First-principles data

HSE06 (relaxed in HSE06) gives an O vacancy in amorphous Ga-Zn oxide (Ga:Zn = 2:1) (168-atom sample no. 6, Fermi level at the conduction band minimum, against ½O2) (remark: a learned potential made the glass; not checked against measurements; corrected for the glass's own relaxation) an E_form (q = 0, most stable site) of 2.54 eV.
RPBE on r2SCAN+rVV10 geometries gives Ti single atom on free-standing 1L 1H-MoS₂ with an opposite-face S divacancy at minimum separation, at 2% biaxial tensile strain (remark: not checked against measurements) an energy barrier for passing through the monolayer from the landing site of 2.87 eV.
ωB97M-V/SMD//B3LYP-D4 gives the first intermediate in the aqueous cleavage of the Si-O bond of SiF3-OPO(OH)2 (a cluster model of phosphosilicate glass) by HF (3 further explicit waters, etchant at 1 mol/L, associative path; at this point: adduct) a Si-O WBO (bond to leaving group) of 0.61, an IAO net charge q(Si) of the central atom of 2.07 e and an IAO partial charge of the leaving oxygen atom of -0.98 e.
r2SCAN+rVV10 predicts that GaCl₃ adsorbed on hydroxylated wurtzite ZnO(10-10), with 3.0 terminal OH, 3.0 bridging OH and 3.0 H₂O per nm² (non-dissociative adsorption, θ = 0.75 nm⁻²) (remark: a bond of the surface opens) has a shortest Ga-O bond length between adsorbate and surface of 1.87 Å, a minimum H-bond length, surface O-H···Cl (H···acceptor distance) of 2.48 Å and a largest-magnitude change in Ga-Cl bond length on adsorption (signed) of 0.100 Å.
r2SCAN+rVV10 predicts that Zr(NEtMe)4 adsorbed on hydroxylated anatase TiO2(001), with 4.7 terminal OH per nm² (non-dissociative adsorption, θ = 0.39 nm⁻²) (remark: the gap nearly closes, so it's sensitive to the cell and method; the real surface's reconstruction is left out; at best metastable, as a reacted form is lower in r2SCAN+rVV10) has a shortest Zr-O bond length between adsorbate and surface of 2.52 Å, a shortest N-Ti bond length between adsorbate and surface of 2.15 Å, a largest-magnitude change in Zr-N bond length on adsorption (signed) of 0.234 Å, a largest-magnitude change in C-N bond length on adsorption (signed) of 0.035 Å and a largest-magnitude change in C-H bond length on adsorption (signed) of -0.015 Å.
ωB97M-V//ωB97X-D3(BJ) predicts that the gas-phase EI fragmentation pathway BrCN + e⁻ → CN + Br⁺ + 2e⁻ (parent molecule: cyanogen bromide) has a thermochemical threshold at 0 K of 15.66 eV.
r2SCAN gives the (31-44) twin boundary in Mg-type Re (remark: may depend on the cell's size) a radius of the largest sphere that contains no nucleus of 2.04 Å.
PBEsol ΔSCF on r2SCAN+rVV10 geometries gives a Cl atom (bonded to Si; accepting 2 H bonds from N; one of 2 alike) of intact adsorbed SiCl4 on a-Si₃N₄ with 4.3 NH₂ sites and 4.3 NH sites per nm² of surface (adsorption density 0.86 nm⁻²) (remark: its lab check passed, but had no case like this; one small patch, and a learned potential made the glass; the surface is metastable, as it has a lower form; a bond of the surface opens) a Cl 2p3/2 core ionization energy (relative to the vacuum level of the surface with no adsorbate, calibrated using one experimental peak) of 202.06 eV.